tetragonal ordered In₀.₈Ga₀.₂As₀.₂Sb₀.₈(100) surface (I4̄m2), 9.0 Å thick film by BEEF-vdW -> electron affinity 4.22 eV
trigonal ordered InP₀.₂₅As₀.₂₅Sb₀.₅(112̄0) surface (P3m1), 8.8 Å thick film by HSE06 hybrid DFT -> electron affinity 3.68 eV
HgZnTe2 (I-42d), (110) surface, 6.7 Å film by DFT-LDA -> electron affinity 3.96 eV
Hf2ZrSe6, neutral Se vacancy (next to 3 Hf) in a sheet, 27-atom cell by HSE06 hybrid DFT -> electron affinity 4.57 eV
alpha-AgVO3 (C2/c), (001) surface, 5.3 Å film by r2SCAN meta-GGA -> electron affinity 5.02 eV
rhombohedral Ca₂AuO₂Br(112̄0) surface (R3̄m), 3.8 Å thick film by r2SCAN meta-GGA -> electron affinity 1.55 eV
LuTlPo2 (R-3m), (11-20) surface, 8.8 Å film by HSE12s -> electron affinity 3.29 eV
Sr2FeNbO6 (P21/c), (010) surface, 8.3 Å film by DFT (PBEsol) (remark: not the ground state; doubtful) -> electron affinity 4.06 eV